DFT results

| Compound | Space group | Functional | Remark | Energy per atom referenced to the CsCl-type structure [meV/atom] |
|---|---|---|---|---|
| nickel monoaluminide | R-3m, rhombohedral | r2SCAN-L | doubtful: it includes the strain energy of another functional's geometry | 243.6 |